First-principles data

We ran rev-vdW-DF2 on adsorbed AlHCl on Al-terminated RuAl(100) and found that its Bader charge on the adsorbate (net) is -1.06 e, its work-function difference between the surface with and without the adsorbate, one adsorbate per 1.07 nm² is 0.61 eV and its upper end of the adsorbate's harmonic vibrational spectrum is 1307 cm^-1. When the gas-phase reaction Zr(NMe2)4(NH2Me) → Zr(NMe2)4 + MeNH2 is calculated with PBE0-D3(BJ), the Zr-N internuclear distance to the outgoing ligand in the undissociated reactant is 2.534 angstrom, the total Wiberg-Mayer bond index to the leaving ligand is 0.23, the k_rel (relaxed force constant) of the bond undergoing dissociation is 52 N/m, the net Bader charge on the leaving group in the reactant is 0.04 e and the unrelaxed electronic dissociation energy is 85 kJ mol⁻¹. We ran ωB97M-V//ωB97X-D3(BJ) on the gas-phase dissociative electron attachment e⁻ + tBuF → CH3CFCH3 + CH3⁻ (parent molecule: tert-butyl fluoride) (remark: not checked against measurements) and found that its 0 K thermochemical threshold energy is 3.78 eV. When As on O's site in β-Ga2O3 in C2/m (on the O site with 3 Ga neighbours at a mean 1.87 Å, net spin 1 μB at charge +2 and 0 μB at charge +1, in a metastable form at charge +2) is calculated with HISS (remark: one charge is never the lowest (negative U); the host also self-traps holes; from an extrapolated curve; such barriers missed their lab check, and real ones can be far lower), the classical activation energy for hole capture at charge +1, from the CC diagram is 0.10 eV. We ran DD-PBE0 on HSE06 geometries on substitutional iron on the zirconium site (Fe_Zr) in monoclinic ZrO2 (charge +2, spin 3, about C1 symmetry, nucleus: O with 3 Zr at 2.15 to 2.24 Å, 2.94 Å from the atom with the most spin) and found that its ¹⁷O Fermi contact term is -7.50 MHz, its ¹⁷O anisotropic hfi parameter (A∥ − a)/2 is -19.8 MHz, its eQV_zz/h at the ¹⁷O nucleus is -12.6 MHz and its Voronoi spin population of the atom is 0.762 electrons. When the reaction [C4H9S]* + HfCl4 → Cl* + [C4H9S]HfCl3 at a full inhibitor layer of butanethiol (bound by BuSH + OH* → C4H9S* + H2O; 2.7 per nm²) on amorphous TiO2 with 4.1 OH per nm² (1.46 nm² cell) is calculated with r2SCAN+rVV10 (remark: not checked against measurements; in the adsorbed product the ligand only bridges to the surface; one patch of a glass that a learned potential made), the ΔE, separated reactants → adsorbed products is -1.36 eV. We ran a collision-limit estimate on CCSD(T)//PBE0-D3(BJ) on the gas-phase reaction SnCl3(OMe) → SnCl3 + OMe (remark: not checked against measurements) and found that its log10 of an upper bound on the high-pressure rate constant in s⁻¹ at 200 °C is -15.6, its log10 of an upper bound on the high-pressure rate constant in s⁻¹ at 300 °C is -9.7 and its log10 of an upper bound on the high-pressure rate constant in s⁻¹ at 400 °C is -5.5. When a single gas-phase pair of neutral Y and Te atoms (zero of energy at infinitely separated atoms, lowest electronic state obtained) is calculated with scalar-relativistic r2SCAN (remark: not checked against measurements), the interatomic potential at 1.4 Å is 55.04 eV, the interatomic potential at 1.5 Å is 38.16 eV, the interatomic potential at 1.6 Å is 25.96 eV, the interatomic potential at 1.8 Å is 10.48 eV, the interatomic potential at 2 Å is 2.187 eV and the interatomic potential at 2.2 Å is -1.889 eV. We ran RPBE at r2SCAN's lattice on a tellurium–carbon defect pair (Te_Si–C_i) in diamond cubic Si (charge +2, C1 symmetry, local vibrational mode: the 3rd highest of 5, mostly of atoms other than the defect's C) and found that its harmonic vibrational frequency (64-site supercell, single k-point) is 551 cm^-1. We ran r2SCAN-D4//ωB97X-D3(BJ) on the gas-phase ion-pair formation e⁻ + SnCl2(OEt) → SnCl2⁻ + OEt⁺ (rearranged) + e⁻ (remark: not checked against measurements) and found that its 0 K thermochemical threshold energy is 6.12 eV. When an O atom (bonded to 2 In and 1 Zn; 3.76 Å from the defect) at interstitial H (charge +1; as a hydroxyl; nearest metals In at 2.5 Å, Zn at 2.6 Å, In at 2.6 Å, Zn at 2.7 Å and Ga at 2.9 Å) in amorphous InGaZnO4 of low density (5.53 g/cm³) is calculated with r²SCAN (remark: such values missed their lab check; a learned potential made the glass; includes a lasting rearrangement of the glass), the ¹⁷O quadrupolar coupling constant C_Q is 5.01 MHz and the quadrupole asymmetry parameter η is 0.29. When wurtzite Al0.83Sc0.17N with Gd on 4.17% of the cation sites (stress-free, one quasi-random Al38Sc8Gd2N48 cell, single domain) is calculated with GGA-PBEsol (remark: not checked against measurements), the piezoelectric constant e33 is 2.01 C/m2, the piezoelectric constant e31 is -0.70 C/m2, the piezoelectric constant e15 is -0.33 C/m2 and the substrate-clamped piezoelectric coefficient (e31,f) is -1.68 C/m2. When an antiparallel bilayer of boron phosphide on WS2 with its upper layer shifted 7/12 of the cell's long diagonal from AbA Ac stacking (sites lettered from the bottom, anions in capitals, strained to a common lattice, AbA Ba is at 1/3) is calculated with r2SCAN+rVV10 (remark: not checked against measurements), the energy relative to AbA Ba stacking is -16.55 meV per unit cell, the perpendicular distance between facing atomic planes of neighbouring layers is 3.439 angstrom and the electrostatic potential jump from the vacuum below to the vacuum above is 163.2 mV. When atomic O adsorbed on a free monolayer of MoS2, with one top S in 16 missing (areal density of adsorbates: 0.72 nm⁻²) is calculated with r2SCAN+rVV10, the length of the shortest adsorbate-to-surface O-Mo bond is 2.06 angstrom. When the reaction Hf(NMe2)4 → HfC8H24N4(H)* (in which the surface's O-H bond parts, with what it took from the surface in brackets; Hf(NMe2)4 = tetrakis(dimethylamido)hafnium) at a full inhibitor layer of ethanol (bound by EtOH + OH* → C2H5O* + H2O; 5.9 per nm²), less one molecule per cell, on non-crystalline HfO2 with 6.7 surface OH groups per square nanometer (lateral cell area: 1.19 nm²) is calculated with optB88-vdW//r2SCAN+rVV10 (remark: not checked against measurements; a product has no bond to the surface, and might desorb; one patch of a glass that a learned potential made), the ΔE, separated reactants → adsorbed products is -0.48 eV. When a Zn atom (bonded to 4 O at 1.96 to 2.05 Å) (the higher in coupling of 2 such) in amorphous In-Ga-Zn-O (In:Ga:Zn = 1:1:4) (non-defective cell, melt-quench realization 4) is calculated with HSE06 on r2SCAN geometries (remark: such values missed their lab check; a learned potential made the glass), the ⁶⁷Zn NMR quadrupolar coupling parameter C_Q is 24.9 MHz.